Calculated properties

Q: What does PBEsol give for LaNbSe4 (P2/c)?
A: The Debye temperature ΘD from the average sound velocity is 198.6 K.

Task: estimate the rev-vdW-DF2 result for NbRuGe (P-6m2).
Answer: Debye temperature ΘD from the average sound velocity 395.1 K

Q: What does PET-MAD-S 1.6 (machine-learned potential) give for InAl3AsSb3 (Amm2)?
A: The Debye temperature ΘD from the average sound velocity is 257.9 K.

Q: What does PBEsol+D3(BJ) give for RbClF (I4/mmm)?
A: The Debye temperature ΘD from the average sound velocity is 227.5 K.

Q: What does PBEsol give for Be2Zn3S4Se (I-4m2)?
A: The Debye temperature ΘD from the average sound velocity is 416.8 K.

Q: What does PET-OMAD-S (machine-learned potential) give for Ca2MgNBi (P4/mmm)?
A: The Debye temperature ΘD from the average sound velocity is 372.5 K.

Q: What does MACE-MPA-0 (machine-learned potential) give for AgMgZn4 (P-6)?
A: The Debye temperature ΘD from the average sound velocity is 243.8 K.

Q: What does PBEsol give for MgTaNi2 (P4/mmm)?
A: The Debye temperature ΘD from the average sound velocity is 329.1 K.

Q: What does SevenNet-0+D3(BJ) (machine-learned potential) give for LaPbSOCl (Pm)?
A: The Debye temperature ΘD from the average sound velocity is 176.3 K.

Task: estimate the LDA result for VPd2Ag (P4/mmm).
Answer: Debye temperature ΘD from the average sound velocity 354.6 K

Task: estimate the PBEsol result for MgGe2O5 (Cmcm).
Answer: Debye temperature ΘD from the average sound velocity 604.5 K

Q: What does SevenNet-0 (machine-learned potential) give for Sr4SiGeO8 (F222)?
A: The Debye temperature ΘD from the average sound velocity is 352.3 K.